Simulation summary

formula	case	functional	remark	root-mean-square radius of the extra electron's orbital in the relaxed anion [Å]
gaseous AlMe2(StBu)	name: (tert-butanethiolato)dimethylaluminium	ωB97M-V//ωB97X-D3(BJ)	-	2.4
gaseous GaMeF	name: fluoro(methyl)gallium	ωB97M-V//ωB97X-D3(BJ)	-	2.1
gaseous SiCl4(PMe3)	name: tetrachloro(trimethylphosphine)silicon	ωB97M-V//ωB97X-D3(BJ)	-	2.3
gaseous GaMe2(OPh)	name: dimethyl(phenoxo)gallium	ωB97M-V//ωB97X-D3(BJ)	-	2.1
gaseous SiMe2(OtBu)	name: (tert-butoxo)dimethylsilicon	ωB97M-V//ωB97X-D3(BJ)	-	2.0
gaseous Mo(CO)4(SMe2)	name: tetracarbonyl(dimethyl sulfide)molybdenum	ωB97M-V//ωB97X-D3(BJ)	-	2.2
gaseous InMe2(NMe2)	name: (dimethylamido)dimethylindium	ωB97M-V//ωB97X-D3(BJ)	-	2.4
gaseous HfF4(PH3)	name: tetrafluoro(phosphine)hafnium	ωB97M-V//ωB97X-D3(BJ)	-	2.2
gaseous BBr3(NCMe)	name: (acetonitrile)tribromoboron	ωB97M-V//ωB97X-D3(BJ)	-	1.7
gaseous AlMe2(SiCl3)	name: dimethyl(trichlorosilyl)aluminium	ωB97M-V//ωB97X-D3(BJ)	-	2.2
gaseous MnI(CO)4	name: tetracarbonyliodomanganese	ωB97M-V//ωB97X-D3(BJ)	-	1.8
gaseous RuH2(CO)3	name: tricarbonyldihydridoruthenium	ωB97M-V//ωB97X-D3(BJ)	-	2.1
gaseous SiCl(OMe)3	name: chlorotrimethoxysilane	ωB97M-V//ωB97X-D3(BJ)	the ion is at best metastable	1.9
gaseous IrCl(CO)2	name: dicarbonylchloroiridium	ωB97M-V//ωB97X-D3(BJ)	-	1.9
gaseous SnH3(tBu)	name: (tert-butyl)trihydridotin	ωB97M-V//ωB97X-D3(BJ)	the ion is at best metastable	2.4
gaseous Ir(SiH3)(CO)4	name: tetracarbonyl(silyl)iridium	ωB97M-V//ωB97X-D3(BJ)	-	2.3
gaseous SnMe3(NSi2H6)	name: (disilylamido)trimethyltin	ωB97M-V//ωB97X-D3(BJ)	the ion is at best metastable	2.2
gaseous In(CF3)2	name: bis(trifluoromethyl)indium	ωB97M-V//ωB97X-D3(BJ)	-	2.1
gaseous Al(iBu)2	name: diisobutylaluminium	ωB97M-V//ωB97X-D3(BJ)	-	2.2
gaseous CoCp(PH3)	name: (cyclopentadienyl)(phosphine)cobalt	ωB97M-V//ωB97X-D3(BJ)	-	1.6
gaseous GeCl2(CO)	name: carbonyldichlorogermanium	ωB97M-V//ωB97X-D3(BJ)	-	2.1
gaseous Si(O)MeF	name: fluoro(methyl)oxosilicon	ωB97M-V//ωB97X-D3(BJ)	-	1.9
gaseous Mo(PF3)4	name: tetrakis(trifluorophosphine)molybdenum	ωB97M-V//ωB97X-D3(BJ)	-	2.0
gaseous WCp(NO)	name: (cyclopentadienyl)(nitrosyl)tungsten	ωB97M-V//ωB97X-D3(BJ)	-	2.1